Within GGA-PBEsol, the band of the N-H stretch of hydrogen-bonded NH bonded to two Si (the higher in wavenumber of 2 such; one mode per cell) at the reacting site after the step N-H* + Si(nPr)Cl3 → N-Si(nPr)Cl2* + HCl on β-Si$_{3}$N$_{4}$(0001) covered with NH$_{2}$ (6.0 nm⁻²) and NH (6.0 nm⁻²) (in-plane cell area of 1.5 nm²) (remark: not checked against measurements; the product may have lower forms; rough, from few k-points) is found to have an I$_{IR}$ per cell (in-plane, x + y) of 450 km/mol.